Calculated properties

crystal & space group & functional & result \\
\hline
rhombohedral SrMg2Zn2Ge2 (strontium magnesium zinc germanide) & R-3m & r²SCAN & magnitude of e²qQ/h at the Mg site 0.504 MHz; highest zero-field quadrupole resonance frequency of the Mg nuclei 0.151 MHz; electric field gradient Vzz at Zn -1.05 ×10²¹ V/m²; η of the EFG at Zn 0.00; magnitude of e²qQ/h at the Zn site 3.11 MHz; highest zero-field quadrupole resonance frequency of the Zn nuclei 0.932 MHz \\
rhombohedral LaRuIr2Al4 intermetallic & R-3m & r²SCAN & magnitude of e²qQ/h at the Ru site 25.2 MHz; highest zero-field quadrupole resonance frequency of the Ru nuclei 7.55 MHz \\
RbTlCu2Br4 & I222 & r2SCAN+rVV10 & magnitude of e²qQ/h at the Br site 147 MHz; highest zero-field quadrupole resonance frequency of the Br nuclei 75.7 MHz \\
CoTiTeO6 & P-31c & r2SCAN+U & magnitude of e²qQ/h at the O site 6.00 MHz; highest zero-field quadrupole resonance frequency of the O nuclei 1.68 MHz \\
rhombohedral Cs3La3PuTe8 (cesium lanthanum plutonium telluride) & R-3m & r2SCAN+rVV10 & magnitude of e²qQ/h at the La site 15.3 MHz; highest zero-field quadrupole resonance frequency of the La nuclei 3.27 MHz \\
tetragonal ScMgTl2 intermetallic & P4/mmm & r²SCAN & magnitude of e²qQ/h at the Mg site 3.43 MHz; highest zero-field quadrupole resonance frequency of the Mg nuclei 1.03 MHz; electric field gradient Vzz at Tl -27.2 ×10²¹ V/m²; η of the EFG at Tl 0.99 \\
monoclinic CsLiCd2Br6 (cesium lithium cadmium bromide) & C2/c & r2SCAN+rVV10 & magnitude of e²qQ/h at the Li site 0.085 MHz; highest zero-field quadrupole resonance frequency of the Li nuclei 0.043 MHz; electric field gradient Vzz at Cd -6.54 ×10²¹ V/m²; η of the EFG at Cd 0.30 \\
orthorhombic ZrTaCo2 intermetallic & Amm2 & r²SCAN & magnitude of e²qQ/h at the Ta site 360 MHz; highest zero-field quadrupole resonance frequency of the Ta nuclei 77.0 MHz \\
tetragonal Cu2BiYO2S2 & P4mm & r²SCAN & magnitude of e²qQ/h at the O site 2.70 MHz; highest zero-field quadrupole resonance frequency of the O nuclei 0.772 MHz \\
tetragonal Ca6ZnGa intermetallic & I4/mmm & r²SCAN & magnitude of e²qQ/h at the Ga site 4.96 MHz; highest zero-field quadrupole resonance frequency of the Ga nuclei 2.48 MHz \\
tetragonal CdTl2I2Cl2 & I4/mmm & r2SCAN+rVV10 & magnitude of e²qQ/h at the I site 326 MHz; highest zero-field quadrupole resonance frequency of the I nuclei 97.9 MHz; electric field gradient Vzz at Cl 10.5 ×10²¹ V/m²; η of the EFG at Cl 0.18; magnitude of e²qQ/h at the Cl site 20.8 MHz; highest zero-field quadrupole resonance frequency of the Cl nuclei 10.4 MHz \\
orthorhombic C5H9GdN2O8 & C2221 & r2SCAN+rVV10 & magnitude of e²qQ/h at the Gd site 287 MHz; highest zero-field quadrupole resonance frequency of the Gd nuclei 153 MHz \\